Calculated properties

## MnP4O11 [P21/c, monoclinic]
the RPA on the spins' coupling (on r²SCAN+U's orbitals) results
remark: too small to rank the orders
RPA energy gain of ferromagnetic over antiparallel alignment: 0.0 meV per magnetic atom

## AgMnF6 [P-1]
the RPA on the spins' coupling (on r²SCAN+U's orbitals) results
RPA energy gain of ferromagnetic over antiparallel alignment: -7 meV per magnetic atom

## V4O5(PO4)2 [P1, triclinic]
the RPA on the spins' coupling (on r²SCAN+U's orbitals) results
remark: too small to rank the orders
RPA energy gain of ferromagnetic over antiparallel alignment: 0.0 meV per magnetic atom

## TiV2O4 [Fd-3m]
the RPA on the spins' coupling (on r²SCAN+U's orbitals) results
RPA energy gain of ferromagnetic over antiparallel alignment: -202 meV per magnetic atom

## Cu2CoSiO5 [C2/m, monoclinic]
the RPA on the spins' coupling (on r²SCAN+U's orbitals) results
remark: too small to rank the orders
RPA energy gain of ferromagnetic over antiparallel alignment: -3 meV per magnetic atom

## KNiPO4 [Pna21]
the RPA on the spins' coupling (on r²SCAN+U's orbitals) results
remark: too small to rank the orders
RPA energy gain of ferromagnetic over antiparallel alignment: -4 meV per magnetic atom

## Mn3Ga2O8 [C2/m, monoclinic]
the RPA on the spins' coupling (on r²SCAN+U's orbitals) results
RPA energy gain of ferromagnetic over antiparallel alignment: -21 meV per magnetic atom

## PbMn2O6 [P-31m]
the RPA on the spins' coupling (on r²SCAN+U's orbitals) results
RPA energy gain of ferromagnetic over antiparallel alignment: -9 meV per magnetic atom

## NaCu3F7 [C2/c, monoclinic]
the RPA on the spins' coupling (on r²SCAN+U's orbitals) results
RPA energy gain of ferromagnetic over antiparallel alignment: -11 meV per magnetic atom

## Mn2FeTaO6 [R3, rhombohedral]
the RPA on the spins' coupling (on r²SCAN+U's orbitals) results
RPA energy gain of ferromagnetic over antiparallel alignment: -59 meV per magnetic atom

## BaCaFe4O7 [Cc, monoclinic]
the RPA on the spins' coupling (on r²SCAN+U's orbitals) results
RPA energy gain of ferromagnetic over antiparallel alignment: -133 meV per magnetic atom

## RbMnF4 [P21/c]
the RPA on the spins' coupling (on r²SCAN+U's orbitals) results
RPA energy gain of ferromagnetic over antiparallel alignment: 0.0 meV per magnetic atom